DFT results

compound; space group; system; functional; volume [Å³/atom]
Zn3Sc2Sb4; P-43m, no. 215; at a pressure of 1 GPa; PET-MAD-S 1.6 (machine-learned potential); 29